r2SCAN on HSE06 geometries run on IGZO (InGaZnO₄) (P2/m), Ga vacancy, Ga and Zn ordered in rows, charge 0, spin 1/2, about C1 symmetry, nucleus: O with 1 O at 1.32 Å and 2 Zn at 2.11 to 2.15 Å, 1.32 Å from the atom with the most spin (remark: the state is in doubt; in a test radical the isotropic part was over 25% off the all-electron value) finished: isotropic ¹⁷O hyperfine coupling a = -63.3 MHz, axial ¹⁷O hyperfine coupling b (A∥ = a + 2b) = -69.5 MHz
HSE run on alpha-quartz SiO2 (P3221), Zr on Si's site next to a vacancy of Si, charge -1, spin 1/2, about C1 symmetry, nucleus: O with 2 Si at 1.61 to 1.62 Å, 2.72 Å from the atom with the most spin finished: isotropic ¹⁷O hyperfine coupling a = -4.74 MHz, axial ¹⁷O hyperfine coupling b (A∥ = a + 2b) = -1.86 MHz, quadrupole coupling eQVzz/h of ¹⁷O = -5.68 MHz, field-gradient asymmetry η = 0.14, net spin on the atom (in its Voronoi cell) = 0.009 electrons, net s spin on the atom (in its PAW sphere) = 0.001 electrons
DD-PBE0 on HSE06 geometries run on monoclinic hafnium oxide, Y atom occupying a Hf lattice site, charge 0, spin 1/2, about C1 symmetry, nucleus: O with 2 Hf at 2.14 to 2.16 Å and 1 Y at 2.37 Å, with the most spin (remark: a lower, rearranged state exists) finished: isotropic ¹⁷O hyperfine coupling a = -41.1 MHz, axial ¹⁷O hyperfine coupling b (A∥ = a + 2b) = -116 MHz, quadrupole coupling eQVzz/h of ¹⁷O = -13.9 MHz, net spin on the atom (in its Voronoi cell) = 0.776 electrons
DD-PBE0 on HSE06 geometries run on monoclinic gallium oxide, Cu atom occupying a Ga lattice site, charge +1, spin 3/2, on the Ga site with 6 O at a mean 2.00 Å, about Cs symmetry, nucleus: O with 2 Ga at 1.93 Å and 1 Cu at 2.03 Å, 2.03 Å from the atom with the most spin finished: isotropic ¹⁷O hyperfine coupling a = -41.9 MHz, axial ¹⁷O hyperfine coupling b (A∥ = a + 2b) = -30.3 MHz, quadrupole coupling eQVzz/h of ¹⁷O = -6.62 MHz, net spin on the atom (in its Voronoi cell) = 0.670 electrons
r2SCAN on HSE06 geometries run on alpha-alumina, H-F pair (Hᵢ–F_O), charge +1, spin 1/2, about C1 symmetry, nucleus: O with 4 Al at 1.86 to 1.99 Å and 1 H at 1.99 Å, 1.99 Å from the atom with the most spin (remark: this charge is never the stable one; in a test radical the isotropic part was over 25% off the all-electron value) finished: isotropic ¹⁷O hyperfine coupling a = -55.9 MHz, axial ¹⁷O hyperfine coupling b (A∥ = a + 2b) = -13.2 MHz
HSE run on zinc oxide (ZnO), vacancy-Cu pair (V_Zn–Cu_Zn), charge -2, spin 1/2, about Cs symmetry, nucleus: O with 3 Zn at 1.95 to 1.96 Å and 1 Cu at 2.08 Å, 2.08 Å from the atom with the most spin, mean of 2 alike finished: isotropic ¹⁷O hyperfine coupling a = -23.4 MHz, axial ¹⁷O hyperfine coupling b (A∥ = a + 2b) = -7.21 MHz, quadrupole coupling eQVzz/h of ¹⁷O = 0.75 MHz, field-gradient asymmetry η = 0.54, net spin on the atom (in its Voronoi cell) = 0.036 electrons, net s spin on the atom (in its PAW sphere) = 0.003 electrons
DD-PBE0 on HSE06 geometries run on bixbyite In2O3 (Ia-3), Fe on In's site, charge +2, spin 3/2, on the In site with 6 O at a mean 2.18 Å, about S6 symmetry, nucleus: O with 4 In at 2.11 to 2.25 Å, 4.02 Å from the atom with the most spin, mean of 6 alike finished: isotropic ¹⁷O hyperfine coupling a = -0.44 MHz, axial ¹⁷O hyperfine coupling b (A∥ = a + 2b) = -0.37 MHz, quadrupole coupling eQVzz/h of ¹⁷O = 1.81 MHz, net spin on the atom (in its Voronoi cell) = -0.001 electrons